When HfTi2Zn3 [P-3m1] is calculated with r2SCAN, the lattice parameter a is 4.491 Å, the length of lattice vector c is 5.517 Å, the density ρ is 8.104 g/cm³ and the avg. NN distance rNN is 2.715 Å.

We ran r2SCAN on La2YMg [Pmmm, orthorhombic] and found that its computed energy band gap is 0.00 eV.